formula  case  theory  remark  result
gas-phase ligand exchange between Pt(CH3)Cl(CO)2 and Al(CH3)3 to form Pt(CH3)2(CO)2 and Al(CH3)2Cl  -  transition-state theory with Eckart tunneling on PBE0-D3(BJ)//ωB97X-D3(BJ)  not checked against measurements; overstated, as the saddle lies below the reactants  log₁₀[k_∞(100 °C)/(cm³ molec⁻¹ s⁻¹)] -13.6; log₁₀[k_∞(200 °C)/(cm³ molec⁻¹ s⁻¹)] -14.0; log₁₀[k_∞(300 °C)/(cm³ molec⁻¹ s⁻¹)] -14.2; log₁₀[k_∞(400 °C)/(cm³ molec⁻¹ s⁻¹)] -14.3
oxidative addition RuCl2(CO)2(g) + SiH2Cl2(g) → Ru(SiH2Cl)Cl3(CO)2(g)  -  transition-state theory with Eckart tunneling on ωB97M-V//ωB97X-D3(BJ) (ωB97X-V for some structures)  this method missed its lab check on rates; a lower saddle may exist; needs a change of spin, so may be far slower; may be far slower at low pressure; a path in another spin may be far faster  log10 of the HPL rate coefficient (cm³ molecule⁻¹ s⁻¹) on the triplet PES at 100 °C -34.5; log10 of the HPL rate coefficient (cm³ molecule⁻¹ s⁻¹) on the triplet PES at 200 °C -30.2; log10 of the HPL rate coefficient (cm³ molecule⁻¹ s⁻¹) on the triplet PES at 300 °C -27.4; log10 of the HPL rate coefficient (cm³ molecule⁻¹ s⁻¹) on the triplet PES at 400 °C -25.4
gas-phase abstraction pathway from B(CH3)3 + CH3 to B(CH2)(CH3)2 + CH4  -  transition-state theory with Eckart tunneling on r2SCAN-D4//ωB97X-D3(BJ)  -  log₁₀[k_∞(100 °C)/(cm³ molec⁻¹ s⁻¹)] -15.8; log₁₀[k_∞(200 °C)/(cm³ molec⁻¹ s⁻¹)] -15.2; log₁₀[k_∞(300 °C)/(cm³ molec⁻¹ s⁻¹)] -14.8; log₁₀[k_∞(400 °C)/(cm³ molec⁻¹ s⁻¹)] -14.4
the gas-phase ligand exchange ReCl5 + SiH(CH3)3 → ReHCl4 + SiCl(CH3)3  -  transition-state theory with Eckart tunneling on PBE0-D3(BJ)//ωB97X-D3(BJ)  not checked against measurements; strong spin-orbit coupling is left out  log₁₀[k_∞(100 °C)/(cm³ molec⁻¹ s⁻¹)] -16.3; log₁₀[k_∞(200 °C)/(cm³ molec⁻¹ s⁻¹)] -16.0; log₁₀[k_∞(300 °C)/(cm³ molec⁻¹ s⁻¹)] -15.8; log₁₀[k_∞(400 °C)/(cm³ molec⁻¹ s⁻¹)] -15.6
gas-phase Al(CH3CH(CH3)O)(CH3)2 + N2H4 → Al(CH3CH(CH3)O)(NH2NH)(CH3) + CH4  -  transition-state theory with Eckart tunneling on CCSD(T)//ωB97X-D3(BJ)  the same calculation in ωB97M-V missed its lab check on rates  log₁₀[k_∞(100 °C)/(cm³ molec⁻¹ s⁻¹)] -18.9; log₁₀[k_∞(200 °C)/(cm³ molec⁻¹ s⁻¹)] -18.2; log₁₀[k_∞(300 °C)/(cm³ molec⁻¹ s⁻¹)] -17.7; log₁₀[k_∞(400 °C)/(cm³ molec⁻¹ s⁻¹)] -17.3
Ti(CH3O)3Cl + CH3OH → Ti(CH3O)4 + HCl (gas-phase protonolysis)  -  transition-state theory with Eckart tunneling on PW6B95-D3(BJ)//ωB97X-D3(BJ)  the same calculation in ωB97M-V missed its lab check on rates  log₁₀[k_∞(100 °C)/(cm³ molec⁻¹ s⁻¹)] -16.6; log₁₀[k_∞(200 °C)/(cm³ molec⁻¹ s⁻¹)] -16.1; log₁₀[k_∞(300 °C)/(cm³ molec⁻¹ s⁻¹)] -15.7; log₁₀[k_∞(400 °C)/(cm³ molec⁻¹ s⁻¹)] -15.5
gas-phase ligand exchange between WBr5 and Al(CH3)3 to form W(CH3)Br4 and Al(CH3)2Br  -  transition-state theory with Eckart tunneling on ωB97M-V//ωB97X-D3(BJ) (ωB97X-V for some structures)  not checked against measurements; part of the path wasn't followed, so the barrier may be higher; overstated, as the saddle lies below the reactants; strong spin-orbit coupling is left out  log₁₀[k_∞(100 °C)/(cm³ molec⁻¹ s⁻¹)] -11.3; log₁₀[k_∞(200 °C)/(cm³ molec⁻¹ s⁻¹)] -12.1; log₁₀[k_∞(300 °C)/(cm³ molec⁻¹ s⁻¹)] -12.6; log₁₀[k_∞(400 °C)/(cm³ molec⁻¹ s⁻¹)] -13.0
oxidative addition Ir(CH2CHCH2)(CO)2(g) + CH3CH2I(g) → Ir(CH2CHCH2)(C2H5)I(CO)2(g)  -  transition-state theory with Eckart tunneling on PW6B95-D3(BJ)//ωB97X-D3(BJ)  the same calculation in ωB97M-V missed its lab check on rates; may be far slower at low pressure; backside and radical paths weren't searched  log₁₀[k_∞(100 °C)/(cm³ molec⁻¹ s⁻¹)] -34.4; log₁₀[k_∞(200 °C)/(cm³ molec⁻¹ s⁻¹)] -30.3; log₁₀[k_∞(300 °C)/(cm³ molec⁻¹ s⁻¹)] -27.7; log₁₀[k_∞(400 °C)/(cm³ molec⁻¹ s⁻¹)] -25.8
InH2(CH3) + H2 → InH3 + CH4 (gas-phase protonolysis)  -  transition-state theory with Eckart tunneling on r2SCAN-D4//ωB97X-D3(BJ)  the same calculation in ωB97M-V missed its lab check on rates  log₁₀[k_∞(100 °C)/(cm³ molec⁻¹ s⁻¹)] -29.0; log₁₀[k_∞(200 °C)/(cm³ molec⁻¹ s⁻¹)] -25.7; log₁₀[k_∞(300 °C)/(cm³ molec⁻¹ s⁻¹)] -23.4; log₁₀[k_∞(400 °C)/(cm³ molec⁻¹ s⁻¹)] -21.8
gas-phase ligand exchange AlF3 + Si(CH3)3(N(CH3)2) → Al(N(CH3)2)F2 + SiF(CH3)3  -  transition-state theory with Eckart tunneling on ωB97M-V//ωB97X-D3(BJ)  not checked against measurements; overstated, as the saddle lies below the reactants; the pair may be trapped as a complex  log₁₀[k_∞(100 °C)/(cm³ molec⁻¹ s⁻¹)] -9.6; log₁₀[k_∞(200 °C)/(cm³ molec⁻¹ s⁻¹)] -10.5; log₁₀[k_∞(300 °C)/(cm³ molec⁻¹ s⁻¹)] -11.4; log₁₀[k_∞(400 °C)/(cm³ molec⁻¹ s⁻¹)] -12.0
gas-phase oxidative addition Ir(C2H4)(acac) + CH3CH2I → Ir(C2H4)(C2H5)(acac)I  acac: acetylacetonate  transition-state theory with Eckart tunneling on PW6B95-D3(BJ)//ωB97X-D3(BJ)  the same calculation in ωB97M-V missed its lab check on rates; overstated, as the saddle lies below the reactants; may be far slower at low pressure; backside and radical paths weren't searched  log₁₀[k_∞(100 °C)/(cm³ molec⁻¹ s⁻¹)] -9.8; log₁₀[k_∞(200 °C)/(cm³ molec⁻¹ s⁻¹)] -10.6; log₁₀[k_∞(300 °C)/(cm³ molec⁻¹ s⁻¹)] -11.5; log₁₀[k_∞(400 °C)/(cm³ molec⁻¹ s⁻¹)] -12.1
the gas-phase ligand exchange Co(CH2CHCH2)(CO)3 + SiH2I2 → CoI(CO)3 + SiH2ICH2CHCH2  -  transition-state theory with Eckart tunneling on PBE0-D3(BJ)//ωB97X-D3(BJ)  not checked against measurements; needs a change of spin, so may be far slower; another path, which needs no crossing of spins, may set the rate  log10 of the HPL rate coefficient (cm³ molecule⁻¹ s⁻¹) on the triplet PES at 100 °C -29.1; log10 of the HPL rate coefficient (cm³ molecule⁻¹ s⁻¹) on the triplet PES at 200 °C -25.9; log10 of the HPL rate coefficient (cm³ molecule⁻¹ s⁻¹) on the triplet PES at 300 °C -23.8; log10 of the HPL rate coefficient (cm³ molecule⁻¹ s⁻¹) on the triplet PES at 400 °C -22.3
protonolysis channel of the gas-phase ReCl5 + (CH3)3CNH2 reaction leading to Re((CH3)3CNH)Cl4 + HCl  -  transition-state theory with Eckart tunneling on r2SCAN-D4//ωB97X-D3(BJ) (ωB97X-V for some structures)  the same calculation in ωB97M-V missed its lab check on rates; strong spin-orbit coupling is left out  log₁₀[k_∞(100 °C)/(cm³ molec⁻¹ s⁻¹)] -14.1; log₁₀[k_∞(200 °C)/(cm³ molec⁻¹ s⁻¹)] -14.3; log₁₀[k_∞(300 °C)/(cm³ molec⁻¹ s⁻¹)] -14.4; log₁₀[k_∞(400 °C)/(cm³ molec⁻¹ s⁻¹)] -14.5
gas-phase ligand exchange between HfF4 and BBr3 to form HfBrF3 and BBr2F  -  transition-state theory with Eckart tunneling on r2SCAN-D4//ωB97X-D3(BJ)  not checked against measurements; part of the path wasn't followed, so the barrier may be higher; overstated, as the saddle lies below the reactants  log₁₀[k_∞(100 °C)/(cm³ molec⁻¹ s⁻¹)] -13.2; log₁₀[k_∞(200 °C)/(cm³ molec⁻¹ s⁻¹)] -13.4; log₁₀[k_∞(300 °C)/(cm³ molec⁻¹ s⁻¹)] -13.5; log₁₀[k_∞(400 °C)/(cm³ molec⁻¹ s⁻¹)] -13.6
AlF2I + HI → AlFI2 + HF (gas-phase protonolysis)  -  transition-state theory with Eckart tunneling on CCSD(T)//ωB97X-D3(BJ)  the same calculation in ωB97M-V missed its lab check on rates; its basis overbinds saddles with such heavy atoms, so the barrier is probably too low  log₁₀[k_∞(100 °C)/(cm³ molec⁻¹ s⁻¹)] -14.9; log₁₀[k_∞(200 °C)/(cm³ molec⁻¹ s⁻¹)] -14.3; log₁₀[k_∞(300 °C)/(cm³ molec⁻¹ s⁻¹)] -14.0; log₁₀[k_∞(400 °C)/(cm³ molec⁻¹ s⁻¹)] -13.8
gas-phase ligand exchange Ru(acac)2(CO)2 + Al(CH3)2Cl → Ru(acac)Cl(CO)2 + Al(acac)(CH3)2  acac: acetylacetonate  transition-state theory with Eckart tunneling on PW6B95-D3(BJ)//ωB97X-D3(BJ) (ωB97X-V for some structures)  not checked against measurements; overstated, as the saddle lies below the reactants  log₁₀[k_∞(100 °C)/(cm³ molec⁻¹ s⁻¹)] -10.1; log₁₀[k_∞(200 °C)/(cm³ molec⁻¹ s⁻¹)] -11.3; log₁₀[k_∞(300 °C)/(cm³ molec⁻¹ s⁻¹)] -12.0; log₁₀[k_∞(400 °C)/(cm³ molec⁻¹ s⁻¹)] -12.6
protonolysis channel of the gas-phase Al(C2H5)3 + CH3C(O)OH reaction leading to Al(CH3C(O)O)(C2H5)2 + C2H6  -  transition-state theory with Eckart tunneling on ωB97M-V//ωB97X-D3(BJ)  this method missed its lab check on rates; in ωB97M-V at 300 °C it's limited by collisions, so only an upper bound; overstated, as the saddle lies below the reactants  log₁₀[k_∞(100 °C)/(cm³ molec⁻¹ s⁻¹)] -9.5; log₁₀[k_∞(200 °C)/(cm³ molec⁻¹ s⁻¹)] -9.4; log₁₀[k_∞(300 °C)/(cm³ molec⁻¹ s⁻¹)] -9.4; log₁₀[k_∞(400 °C)/(cm³ molec⁻¹ s⁻¹)] -9.5
gas-phase protolysis Mo(CH2CHCH2)Cp(CO)2 + (CH3)3CNH2 → Mo((CH3)3CNH)Cp(CO)2 + CH3CHCH2  -  transition-state theory with Eckart tunneling on PBE0-D3(BJ)//ωB97X-D3(BJ)  the same calculation in ωB97M-V missed its lab check on rates  log₁₀[k_∞(100 °C)/(cm³ molec⁻¹ s⁻¹)] -31.8; log₁₀[k_∞(200 °C)/(cm³ molec⁻¹ s⁻¹)] -28.4; log₁₀[k_∞(300 °C)/(cm³ molec⁻¹ s⁻¹)] -26.2; log₁₀[k_∞(400 °C)/(cm³ molec⁻¹ s⁻¹)] -24.6
the gas-phase insertion CuI + SiCl2 → Cu(SiCl2I)  -  transition-state theory with Eckart tunneling on PW6B95-D3(BJ)//ωB97X-D3(BJ)  the same calculation in ωB97M-V missed its lab check on rates; in ωB97M-V at 300 °C it's limited by collisions, so only an upper bound; overstated, as the saddle lies below the reactants; may be far slower at low pressure  log₁₀[k_∞(100 °C)/(cm³ molec⁻¹ s⁻¹)] -9.6; log₁₀[k_∞(200 °C)/(cm³ molec⁻¹ s⁻¹)] -9.5; log₁₀[k_∞(300 °C)/(cm³ molec⁻¹ s⁻¹)] -9.5; log₁₀[k_∞(400 °C)/(cm³ molec⁻¹ s⁻¹)] -9.4
oxidative addition IrH(PF3)3(g) + Si2H6(g) → IrH(SiH3)2(PF3)3(g)  -  transition-state theory with Eckart tunneling on PBE0-D3(BJ)//ωB97X-D3(BJ)  the same calculation in ωB97M-V missed its lab check on rates; overstated, as the saddle lies below the reactants; may be far slower at low pressure  log₁₀[k_∞(100 °C)/(cm³ molec⁻¹ s⁻¹)] -14.1; log₁₀[k_∞(200 °C)/(cm³ molec⁻¹ s⁻¹)] -14.4; log₁₀[k_∞(300 °C)/(cm³ molec⁻¹ s⁻¹)] -14.5; log₁₀[k_∞(400 °C)/(cm³ molec⁻¹ s⁻¹)] -14.6
the gas-phase oxidative addition MoCp2 + CH3OH → MoH(CH3O)Cp2  -  transition-state theory with Eckart tunneling on r2SCAN-D4//ωB97X-D3(BJ)  the same calculation in ωB97M-V missed its lab check on rates; needs a change of spin, so may be far slower; another path, which needs no crossing of spins, may set the rate; may be far slower at low pressure  log10 of the high-pressure-limit rate constant (cm³ molecule⁻¹ s⁻¹) for the singlet pathway at 200 °C -18.1
gas-phase ligand exchange between SnH2Cl2 and BH3 to form SnH3Cl and BH2Cl  -  transition-state theory with Eckart tunneling on PW6B95-D3(BJ)//ωB97X-D3(BJ)  not checked against measurements; overstated, as the saddle lies below the reactants  log₁₀[k_∞(100 °C)/(cm³ molec⁻¹ s⁻¹)] -12.5; log₁₀[k_∞(200 °C)/(cm³ molec⁻¹ s⁻¹)] -12.7; log₁₀[k_∞(300 °C)/(cm³ molec⁻¹ s⁻¹)] -12.7; log₁₀[k_∞(400 °C)/(cm³ molec⁻¹ s⁻¹)] -12.8
gas-phase abstraction Rh(EtCp)(cod) + CH3 → Rh(cyclo[C(CH2CH2)CHCHCHCH])(cod) + CH4  cod: 1,5-cyclooctadiene  transition-state theory with Eckart tunneling on ωB97M-V//ωB97X-D3(BJ)  not checked against measurements  log₁₀[k_∞(100 °C)/(cm³ molec⁻¹ s⁻¹)] -20.3; log₁₀[k_∞(200 °C)/(cm³ molec⁻¹ s⁻¹)] -19.1; log₁₀[k_∞(300 °C)/(cm³ molec⁻¹ s⁻¹)] -18.2; log₁₀[k_∞(400 °C)/(cm³ molec⁻¹ s⁻¹)] -17.5
the gas-phase protolysis Ta(CH3O)2(NH2)3 + NH3 → Ta(CH3O)(NH2)4 + CH3OH  -  transition-state theory with Eckart tunneling on r2SCAN-D4//ωB97X-D3(BJ)  the same calculation in ωB97M-V missed its lab check on rates  log₁₀[k_∞(100 °C)/(cm³ molec⁻¹ s⁻¹)] -20.7; log₁₀[k_∞(200 °C)/(cm³ molec⁻¹ s⁻¹)] -19.1; log₁₀[k_∞(300 °C)/(cm³ molec⁻¹ s⁻¹)] -18.2; log₁₀[k_∞(400 °C)/(cm³ molec⁻¹ s⁻¹)] -17.5
gas-phase ligand substitution of Nb(CH3)3Cl2 with SiH3N(CH3)2, giving Nb(N(CH3)2)(CH3)3Cl and releasing SiH3Cl  -  transition-state theory with Eckart tunneling on r2SCAN-D4//ωB97X-D3(BJ)  not checked against measurements  log₁₀[k_∞(100 °C)/(cm³ molec⁻¹ s⁻¹)] -26.5; log₁₀[k_∞(200 °C)/(cm³ molec⁻¹ s⁻¹)] -24.4; log₁₀[k_∞(300 °C)/(cm³ molec⁻¹ s⁻¹)] -22.9; log₁₀[k_∞(400 °C)/(cm³ molec⁻¹ s⁻¹)] -21.9
the gas-phase reaction Ru(cyclo[CHCHCHCHN])(EtCp) + Si(OH)3(Si(OH)3) → Ru(cyclo[CHCHCHCHN])(Si(OH)3) + Si(OH)3(cyclo[C(CH2CH3)CHCHCHCH])  second reactant: a molecular model of an oxygen vacancy, which is an Si-Si bond; surface modeled: silica  transition-state theory with Eckart tunneling on r2SCAN-D4//ωB97X-D3(BJ)  not checked against measurements; in ωB97M-V at 300 °C it's limited by the products' separation, so only an upper bound; the new group bends back onto the metal, which a surface may not allow  log₁₀[k_∞(100 °C)/(cm³ molec⁻¹ s⁻¹)] -47.9; log₁₀[k_∞(200 °C)/(cm³ molec⁻¹ s⁻¹)] -39.6; log₁₀[k_∞(300 °C)/(cm³ molec⁻¹ s⁻¹)] -34.1; log₁₀[k_∞(400 °C)/(cm³ molec⁻¹ s⁻¹)] -30.3
the gas-phase ligand exchange WHF5 + SiH4 → WH2F4 + SiH3F  -  transition-state theory with Eckart tunneling on ωB97M-V//ωB97X-D3(BJ)  not checked against measurements  log₁₀[k_∞(100 °C)/(cm³ molec⁻¹ s⁻¹)] -17.9; log₁₀[k_∞(200 °C)/(cm³ molec⁻¹ s⁻¹)] -17.1; log₁₀[k_∞(300 °C)/(cm³ molec⁻¹ s⁻¹)] -16.5; log₁₀[k_∞(400 °C)/(cm³ molec⁻¹ s⁻¹)] -16.0
gas-phase protolysis Ti(CH3)2Cp2 + HCl → Ti(CH3)Cp2Cl + CH4  -  transition-state theory with Eckart tunneling on PBE0-D3(BJ)//ωB97X-D3(BJ)  the same calculation in ωB97M-V missed its lab check on rates  log₁₀[k_∞(100 °C)/(cm³ molec⁻¹ s⁻¹)] -14.3; log₁₀[k_∞(200 °C)/(cm³ molec⁻¹ s⁻¹)] -14.2; log₁₀[k_∞(300 °C)/(cm³ molec⁻¹ s⁻¹)] -14.2; log₁₀[k_∞(400 °C)/(cm³ molec⁻¹ s⁻¹)] -14.1
gas-phase oxidative addition Ru(cod)(CO)2 + H2O → RuH(cod)(OH)(CO)2  cod: 1,5-cyclooctadiene  transition-state theory with Eckart tunneling on ωB97M-V//ωB97X-D3(BJ)  this method missed its lab check on rates; may be far slower at low pressure  log₁₀[k_∞(100 °C)/(cm³ molec⁻¹ s⁻¹)] -24.0; log₁₀[k_∞(200 °C)/(cm³ molec⁻¹ s⁻¹)] -22.0; log₁₀[k_∞(300 °C)/(cm³ molec⁻¹ s⁻¹)] -20.6; log₁₀[k_∞(400 °C)/(cm³ molec⁻¹ s⁻¹)] -19.6
bimolecular gas-phase insertion step SiF2 + SiH2I2 → SiH2ISiF2I  -  transition-state theory with Eckart tunneling on CCSD(T)//ωB97X-D3(BJ)  the same calculation in ωB97M-V missed its lab check on rates; may be far slower at low pressure; its basis overbinds saddles with such heavy atoms, so the barrier is probably too low  log₁₀[k_∞(100 °C)/(cm³ molec⁻¹ s⁻¹)] -23.0; log₁₀[k_∞(200 °C)/(cm³ molec⁻¹ s⁻¹)] -21.2; log₁₀[k_∞(300 °C)/(cm³ molec⁻¹ s⁻¹)] -20.0; log₁₀[k_∞(400 °C)/(cm³ molec⁻¹ s⁻¹)] -19.2
Al(C2H5)2Cl + HCl → Al(C2H5)Cl2 + C2H6 (gas-phase protonolysis)  -  transition-state theory with Eckart tunneling on ωB97M-V//ωB97X-D3(BJ)  this method missed its lab check on rates  log₁₀[k_∞(100 °C)/(cm³ molec⁻¹ s⁻¹)] -14.1; log₁₀[k_∞(200 °C)/(cm³ molec⁻¹ s⁻¹)] -13.9; log₁₀[k_∞(300 °C)/(cm³ molec⁻¹ s⁻¹)] -13.7; log₁₀[k_∞(400 °C)/(cm³ molec⁻¹ s⁻¹)] -13.6
gas-phase ligand exchange between WBr5 and GeH4 to form WHBr4 and GeH3Br  -  transition-state theory with Eckart tunneling on PBE0-D3(BJ)//ωB97X-D3(BJ)  not checked against measurements; strong spin-orbit coupling is left out  log₁₀[k_∞(100 °C)/(cm³ molec⁻¹ s⁻¹)] -22.1; log₁₀[k_∞(200 °C)/(cm³ molec⁻¹ s⁻¹)] -20.4; log₁₀[k_∞(300 °C)/(cm³ molec⁻¹ s⁻¹)] -19.2; log₁₀[k_∞(400 °C)/(cm³ molec⁻¹ s⁻¹)] -18.4